{"formula": "In3Al3PAs5", "sg": "#1", "case": "v_In^0 (site 3 of 3), 36-atom host supercell, chemical potentials taken from the elemental phases", "xc": "r²SCAN", "formation enthalpy [eV]": 3.91}